Computed values

- Cl6CuTi (space group P-421m): r²SCAN+U (remark: the magnetic order is undecided) largest atomic magnetic moment 0.58 μ_B, magnetic polarization J 0.05 T, magnitude of the spin polarisation of the Fermi-level density of states 100 %, magnetic energy difference ΔE = E_other − EFM (lowest-energy other order) 0.0 meV per magnetic atom
- Mn2GeSe4 (space group P-42m): r²SCAN largest atomic magnetic moment 4.21 μ_B, magnetic polarization J 0.00 T, magnetic energy difference ΔE = E_other − EFM (lowest-energy other order) -91 meV per magnetic atom
- B2Mn3O6 (space group R3c): r²SCAN+U largest atomic magnetic moment 4.09 μ_B, magnetic polarization J 0.00 T, magnetic energy difference ΔE = E_other − EFM (lowest-energy other order) -38 meV per magnetic atom
- Mn3NiPt2Sb3 (space group Imm2): r²SCAN largest atomic magnetic moment 4.03 μ_B, magnetic polarization J 0.84 T, magnitude of the spin polarisation of the Fermi-level density of states 43 %, magnetic energy difference ΔE = E_other − EFM (lowest-energy other order) 128 meV per magnetic atom
- Sr2Mn4SbP3 (space group P4mm): r²SCAN+rVV10 largest atomic magnetic moment 3.70 μ_B, magnetic polarization J 0.00 T, magnetic energy difference ΔE = E_other − EFM (lowest-energy other order) -409 meV per magnetic atom
- La2NiAlO6 (space group C2/m): r²SCAN+U largest atomic magnetic moment 1.03 μ_B, magnetic polarization J 0.10 T, magnetic energy difference ΔE = E_other − EFM (lowest-energy other order) 2 meV per magnetic atom
- O3-NaS2Ti: r²SCAN largest atomic magnetic moment 0.77 μ_B, magnetic polarization J 0.00 T, magnitude of the spin polarisation of the Fermi-level density of states 0.0 %, magnetic energy difference ΔE = E_other − EFM (lowest-energy other order) -2 meV per magnetic atom
- LaNiO3 (space group R-3c): r²SCAN+U largest atomic magnetic moment 1.24 μ_B, magnetic polarization J 0.20 T, magnitude of the spin polarisation of the Fermi-level density of states 100 %
- FeGaRu2 (space group P4/mmm): r²SCAN largest atomic magnetic moment 3.17 μ_B, magnetic polarization J 0.00 T, magnitude of the spin polarisation of the Fermi-level density of states 0.0 %, magnetic energy difference ΔE = E_other − EFM (lowest-energy other order) -32 meV per magnetic atom
- Mn4Sn2Th (space group P42/mnm): r²SCAN largest atomic magnetic moment 3.92 μ_B, magnetic polarization J 0.00 T, magnitude of the spin polarisation of the Fermi-level density of states 0.0 %, magnetic energy difference ΔE = E_other − EFM (lowest-energy other order) -92 meV per magnetic atom
- FeNbV2O8 (space group Cm): r²SCAN+U largest atomic magnetic moment 3.91 μ_B, magnetic polarization J 0.00 T, magnetic energy difference ΔE = E_other − EFM (lowest-energy other order) -29 meV per magnetic atom
- Sr2Cu2MnO2Se2 (space group I4/mmm): r²SCAN largest atomic magnetic moment 3.92 μ_B, magnetic polarization J 0.00 T, magnetic energy difference ΔE = E_other − EFM (lowest-energy other order) -40 meV per magnetic atom